Simulation summary

Task: estimate the PET-OMat-S (machine-learned potential) result for Rh2Au (P-3m1).
Answer: formation enthalpy 0.1 eV/atom